{"compound": "intermediate of the gas-phase oxidative addition MoCp(CO)(NO) + CH4 → MoH(CH3)Cp(CO)(NO)", "system": "singlet, with both the old and the new bonds", "method": "PW6B95-D3(BJ)//ωB97X-D3(BJ) (ωB97X-V for some structures)", "remark": "not checked against measurements", "enthalpy minus the summed enthalpies of the isolated reactants, all at 298 K [kJ/mol]": -43.3}
{"compound": "3-layer stack of InSe in AbbA CaaC AbbA stacking", "system": "sites lettered from the bottom, anions in capitals, doped by two symmetric gates, carriers at 300 K, atoms held fixed", "method": "rev-vdW-DF2", "remark": "not checked against measurements", "fraction of holes in layer 1 from the bottom at p = 0.3×10¹³ cm⁻²": 0.26, "fraction of holes in layer 2 from the bottom at p = 0.3×10¹³ cm⁻²": 0.47, "fraction of holes in layer 3 from the bottom at p = 0.3×10¹³ cm⁻²": 0.26, "carrier fraction in layer 1 (counted from the bottom) at 0.3×10¹³ cm⁻² electron doping": 0.33, "carrier fraction in layer 2 (counted from the bottom) at 0.3×10¹³ cm⁻² electron doping": 0.35, "carrier fraction in layer 3 (counted from the bottom) at 0.3×10¹³ cm⁻² electron doping": 0.33}
{"compound": "a-Si₃N₄ (F: 4.3 nm⁻², NH: 4.3 nm⁻²)", "system": "reaction F* + BuSH → SBu* + HF (BuSH = butanethiol), 1.16 nm² cell", "method": "r2SCAN+rVV10", "remark": "not checked against measurements; its edge-sharing tetrahedra may be unusually reactive; one patch of a glass that a learned potential made; the slab has a lower form", "adsorbed-product state energy with respect to the isolated reactants [eV]": 0.34, "reaction energy from the separated reactants to the separated products [eV]": 0.79, "product desorption energy [eV]": 0.45}
{"compound": "organosilicate glass (SiCOH) with CH2 as a quarter of its bridges (modelled as Si32C16O48H32)", "system": "reaction Si-O + NH3 → Si-NH2 + H-O of one molecule with one Si-O bond, at one 1.62 Å bond picked for a low transition state, with the attacked Si bonded to 4 O, and the leaving O to 2 Si at an angle of 162° to the bond", "method": "PBE0-D3(BJ) on r2SCAN+rVV10 geometries", "remark": "the same calculation in r2SCAN+rVV10 missed its lab check on reaction energies; the glass is a bond-switching model", "E(product) − E(empty glass) − E(free molecule) [eV]": 0.20}
{"compound": "MeOH adsorbed on Ir(111), with a quarter layer of O in fcc hollows (2×2)", "system": "coverage 0.98 per nm², intact", "method": "rev-vdW-DF2", "remark": "not checked against measurements", "E_ads (negative for stable adsorption) [eV]": -0.88}
{"compound": "HBr-adsorbed a-InGaZnO₄ (7.7 HBr/nm², initially bare surface)", "system": "removal of one surface atom as GaBr3(g), 1.16 nm² cell", "method": "rev-vdW-DF2//r2SCAN+rVV10", "remark": "not checked against measurements; a rebuilt layer, which a real surface needn't reach; an upper bound; one patch of a glass that a learned potential made", "ΔE_rem (minimum over sites found, any ligands supplied by the surface) [eV]": 2.10}
{"compound": "an extra In atom in hydrogenated amorphous silicon carbonitride (SiCN:H) with 39% H", "system": "mean over cells' lowest sites", "method": "r2SCAN", "remark": "not checked against measurements; the glass is a bond-switching model; charge or spin leaves the guest in some cells; inside a band", "E(+2/+3) - E_VBM [eV]": -0.65, "E(+1/+2) - E_VBM [eV]": -0.56}
{"compound": "CH₂CNCH₂* → CH₂N* + CH₂C* on Al/Rh-terminated RhAl(110)", "method": "harmonic transition-state theory on optB88-vdW//rev-vdW-DF2", "remark": "the same calculation in rev-vdW-DF2 missed its lab check on barriers", "log10(kf/s⁻¹) at 200 °C": 2.7, "log10(kf/s⁻¹) at 300 °C": 4.6, "log10(kf/s⁻¹) at 400 °C": 6.0, "common logarithm of the rate constant of the back reaction in s⁻¹ per site, at 300 °C and unit coverages": 3.9}
{"compound": "N₂OSi₂", "space_group": "Cmc2₁, #36", "system": "substitutional F impurity at the O site (F_O)", "method": "DD-RSH-CAM", "remark": "the carriers may be the host's own; the host's gap may be too wide; this method missed its lab check", "E(-1/+1) - E_VBM [eV]": 5.10, "E_CBM - E(-1/+1) [eV]": 3.01}
{"compound": "Al", "space_group": "Fm-3m", "system": "in shear on (110) along [1-10], other stresses relaxed", "method": "r2SCAN", "remark": "past the first instability in r2SCAN", "volume strain εV under 20% applied shear strain [%]": 1.8, "volume strain εV under 21% applied shear strain [%]": 1.9, "volume strain εV under 21.9% applied shear strain [%]": 1.9, "volume strain εV under 22.8% applied shear strain [%]": 1.9, "volume strain εV under 24.5% applied shear strain [%]": 1.9}
{"compound": "amorphous In-Ga-Zn oxide (In:Ga:Zn = 4:2:3)", "system": "Zn atom (neighbours O at 1.89, 1.92, 2.03 and 2.13 Å; H at 1.80 Å; nearest metal Zn at 2.94 Å; 1.8 Å from the defect) at interstitial H (charge 0; as H on metal; nearest metals Zn at 1.8 Å, In at 2.0 Å, Zn at 3.1 Å, In at 3.1 Å and Zn at 3.1 Å)", "method": "r2SCAN", "remark": "a learned potential made the glass; the structure isn't a minimum in HSE06; this form is never the stable one in HSE06", "spin-up minus spin-down s-electron count in the atomic PAW sphere [electrons]": -0.012, "atomic p spin population (PAW sphere) [electrons]": -0.010, "d component of the site-projected spin magnetisation (PAW sphere) [electrons]": 0.095}
{"compound": "Ru(0001) (clean surface)", "system": "reaction [C2H2N3]H* + Hf(NMe2)4 → [C2H2N3]Hf(NMe2)3* + HNMe2 (Hf(NMe2)4 = tetrakis(dimethylamido)hafnium) at a full inhibitor layer of 1,2,4-triazole (bound by triazole → C2H3N3*; 3.8 per nm²), less one molecule per cell,, 1.57 nm² cell", "method": "r2SCAN+rVV10", "remark": "not checked against measurements; the top may be a constrained point on the way into the layer", "apparent activation energy relative to the separated reactants [eV]": -0.99}
{"compound": "defect of charge +2 consisting of holes self-trapped as a peroxide in an amorphous oxide of indium, gallium and zinc in the atomic ratio 1:3:2", "system": "Fermi level at the conduction band minimum, against the perfect film", "method": "HISS", "remark": "a learned potential made the glass; not checked against measurements, and a related check on crystals missed", "standard deviation over sites at the top of the valence band of the formation energy (charge +2) [eV]": 0.38}
{"compound": "the gas-phase dissociative ionization e⁻ + ZrCl2(NMe2) → ZrCl(NMe2) + Cl⁺ + 2 e⁻", "method": "CCSD(T)//ωB97X-D3(BJ)", "remark": "not checked against measurements; a ground state's spin is unsure", "thermodynamic threshold energy at 0 K [eV]": 18.39}
{"compound": "reactant complex of the gas-phase abstraction Pt(CH3)2(cod) + H → Pt(cyclo[CH2CH2CHCHCH2CHCHCH])(CH3)2 + H2", "system": "doublet; cod: 1,5-cyclooctadiene", "method": "ωB97X-D3(BJ)", "relative entropy at 298 K and 1 bar (vs. separated reactants) [J/(mol K)]": -99.7, "platinum–hydrogen interatomic distance for the additional bond joining the reactants [Å]": 1.63, "order of the additional platinum-hydrogen bond between the two reacting species from Mayer analysis": 0.80, "sum of Hirshfeld charges on the atoms of the first reactant [e]": 0.07, "summed atomic spin populations Σρ_spin of the reactant 1 fragment": 0.80}
{"compound": "crystalline NiCl₂", "space_group": "R-3m", "system": "etch reaction NiCl2(s) + CH3COOH(g) → NiCl(CH3COO)(g) + HCl(g)", "method": "rev-vdW-DF2//r2SCAN+rVV10", "remark": "only r2SCAN+rVV10 has a lab check's verdict", "energy change of the overall reaction per etched atom [eV]": 2.36}